Computed values

| Crystal | Space group | Case | expt. | Theory | Calculated band gap [eV] |
|---|---|---|---|---|---|
| tetragonal CaMgN4Ta2 | I-4m2 | -2.25% biaxial strain in the (001) plane | - | PW91 | 0.00 |
| zincblende zinc selenide | F-43m | - | band gap 2.7 eV (zincblende, 298 K) | GW (G₀W₀@PBEsol) | 2.28 |
| hexagonal ordered GaSe0.5S0.5 | P-6m2 | - | - | HSE06@PBE | 1.88 |
| trigonal AsGa3InP3 | P3m1 | - | - | hybrid DFT (HSE06) | 1.40 |
| hexagonal AlC2Zr3 | P63/mmc | on the lattice of Ti3AlC2 | - | DFT (PBE) | 0.00 |
| orthorhombic CrFePt2 | Pmmm | - | - | DFT (PBE) | 0.00 |
| monoclinic AlB5N6 | Pm | - | - | HSEsol | 3.42 |
| tetragonal BiNO2Sr | I4/mcm | - | - | AM05 | 0.00 |
| orthorhombic BrClN2Zr2 | Pmm2 | +1.6% biaxial strain in the (001) plane, other dimensions held | - | PBE+D3(BJ) | 1.69 |
| orthorhombic HfNbO8Ta2 | Imm2 | -3% uniaxial strain along [010] | - | DFT (r2SCAN) | 0.00 |
| high quartz (silica) | - | - | SiO2 (phase not stated): band gap 9.0 eV (300 K) | PBE0@PBE | 8.14 |
| Cd4HfSnO8 | P2/m | +1% biaxial strain in the (010) plane | - | PBE0@PBE | 2.81 |
| hexagonal scandium nitride | P63/mmc | -0.75% biaxial strain in the (0001) plane | unstrained ScN (Fm-3m): band gap 0.9 eV | DFT (PBE) | 0.43 |
| Pt5Ga3 | Cmmm | at 5 GPa | - | DFT (PBEsol) | 0.00 |
| Hf5CN4 | R-3m | -3.6% biaxial strain in the (0001) plane | - | DFT (PBE) | 0.00 |
| trigonal B2C2HgLi | P-3m1 | at 6 GPa | - | PBE+D3(BJ) | 0.00 |